According to r²SCAN, In₄IrLa (Cmcm) (remark: metallic, and in good metals electrons carry most of the heat) has a Pugh ratio (K/G) of 2.35, a v_l of 3.69 km/s, a transverse acoustic velocity of 1.92 km/s, an average sound velocity of 2.15 km/s, a Debye temperature of 222 K and an amorphous limit of the lattice thermal conductivity of 0.51 W m⁻¹ K⁻¹.